Simulation summary

At the DFT-r2SCAN level, SrMgSn2Al [I-4m2, tetragonal] shows a formation energy of -0.38 eV atom⁻¹.
At the DFT-PBEsol level, BaScTe3 [C2/m, monoclinic] (remark: doubtful) shows an effective mass of electrons of 0.51 m0.
According to HSEsol, Sc2GeTe [P6_3/mmc, hexagonal] has an electronic density of states near the Fermi level (within about 0.2 eV) of 0.119 states/eV per atom.
At the DFT-HSE06 level, Zn7S6Te [Imm2, orthorhombic] shows a formation energy of -0.90 eV atom⁻¹.